{"compound": "Na2AgI3", "space_group": "Immm", "method": "DFT (PBEsol)", "remark": "without LO-TO splitting", "highest zone-center phonon [cm⁻¹]": 147}
{"compound": "TaAgAl2", "space_group": "P4/mmm", "method": "DFT-LDA", "formation energy [eV per atom]": -0.2}